{"formula": "PdCa₂Sr", "sg": "Cmcm", "xc": "DFT-r2SCAN", "V_zz at the Sr nucleus [×10²¹ V/m²]": 3.94, "Sr-site field-gradient asymmetry parameter": 0.29, "abs(C_Q) for Sr [MHz]": 29.1, "highest NQR transition frequency for Sr [MHz]": 4.81, "V_zz at the Ca nucleus [×10²¹ V/m²]": 1.07, "Ca-site field-gradient asymmetry parameter": 0.25}
{"formula": "Mo₅W₅Ta₂", "sg": "C2/m", "xc": "DFT-r2SCAN", "bulk resistivity times mean free path along the axis where the product is largest [×10⁻¹⁶ Ω m²]": 11.6}
{"formula": "WV₄", "sg": "R3̄m", "xc": "DFT-r2SCAN", "V_zz at the W nucleus [×10²¹ V/m²]": -3.63, "W-site field-gradient asymmetry parameter": 0.00}
{"formula": "Al₂PdLi", "sg": "Fm3̄m", "xc": "DFT-r2SCAN", "mean Li Bader volume [Å³]": 3.1, "mean Pd Bader volume [Å³]": 32.5, "mean Al Bader volume [Å³]": 10.0}
{"formula": "C₁₀H₁₅Br₂Cl₃O", "sg": "P2₁", "xc": "r²SCAN+rVV10 shifted to the HSE06 gap", "refractive index n for 589 nm light polarised at 11° to the c axis": 1.66, "index of refraction along b at a wavelength of 589 nm": 1.71, "RI at 589 nm (vibration direction 14° from a)": 1.79}
{"formula": "copper indium sulfide", "sg": "Pna2₁", "xc": "DFT-r2SCAN", "electron density-of-states effective mass [m_e]": 0.095, "effective density of states for electrons at room temperature [cm^-3]": 7.3e+17, "ΔE to next CB [eV]": 0.96, "hole effective mass [m_e]": 1.4, "density-of-states mass m_d* for holes [m_e]": 2.0, "valence band effective density of states N_v at room temperature [cm^-3]": 6.9e+19, "experimental value": "CuInS2 (roquesite, I-42d): hole mass 1.3 m_e (Hall effect)"}
{"formula": "LiCeF5", "sg": "I41/a", "xc": "DFT-r2SCAN", "ratio of bulk to shear moduli (K/G)": 1.72, "longitudinal elastic wave velocity (v_l) [km/s]": 4.71, "transverse wave speed c_T [km/s]": 2.69, "average sound velocity [km/s]": 2.99, "Debye temperature θ_D [K]": 382, "lower limit of lattice thermal conductivity [W m-1 K-1]": 1.0}
{"formula": "Tc₂AcO₈I", "sg": "P3̄m1", "xc": "r²SCAN+SOC", "SOC-induced valence-band spin splitting [meV]": 0.00, "valence-band spin-splitting constant [eV Å]": 0.00, "spin splitting of the conduction band [meV]": 0.00, "conduction band spin splitting parameter α_c [eV Å]": 0.00}
{"formula": "GaCuYLa", "sg": "F4̄3m", "xc": "DFT-r2SCAN", "Bader partial charge averaged over La sites [e]": 1.23, "Bader partial charge averaged over Y sites [e]": 1.53, "Bader partial charge averaged over Cu sites [e]": -1.12, "Bader partial charge averaged over Ga sites [e]": -1.64}
{"formula": "Sr3Au2Ge2", "sg": "C2/m", "xc": "DFT-r2SCAN", "reflectivity for light of wavelength 450 nm [%]": 48, "reflectivity for light of wavelength 550 nm [%]": 46, "reflectivity for light of wavelength 633 nm [%]": 39, "reflectivity for light of wavelength 650 nm [%]": 38}
{"formula": "Ga₄Pt₃Sr", "sg": "P4/mmm", "xc": "DFT-r2SCAN", "minimum platinum–gallium bond distance d_min [Å]": 2.53, "minimum strontium–platinum bond distance d_min [Å]": 3.34}
{"formula": "SnSrCs₂Cl₆", "sg": "Fm3̄m", "xc": "r²SCAN+rVV10", "V_zz at the Cs nucleus [×10²¹ V/m²]": 0.00, "V_zz at the Sr nucleus [×10²¹ V/m²]": 0.00, "V_zz at the Sn nucleus [×10²¹ V/m²]": 0.00, "V_zz at the Cl nucleus [×10²¹ V/m²]": 4.81, "Cl-site field-gradient asymmetry parameter": 0.00, "abs(C_Q) for Cl [MHz]": 9.51}